First-principles data

the gas-phase dissociation AlMe2(dmae) → AlMe2 + dmae, dmae: 2-dimethylaminoethoxo / CCSD(T)//ωB97X-D3(BJ) (remark: not checked against measurements) / bond dissociation energy at 0 K: 6.04 eV